Calculated properties

| formula | system | method | remark | log10 of the rate constant of molecular desorption in s⁻¹ (250 °C) | log10 of the rate constant of molecular desorption in s⁻¹ (400 °C) |
|---|---|---|---|---|---|
| bare TiN(100) | Si2Cl6 adsorbed on a full inhibitor layer of aniline (bound by aniline → C6H6N* + ½ H2; 4.5 per nm²), less one molecule per cell,, 1.78 nm² cell | transition-state theory on optB88-vdW//r2SCAN+rVV10 | not checked against measurements; it binds more strongly between the inhibitors; rates may be too high at low temperature; with estimated vibrations | 11.2 | 12.5 |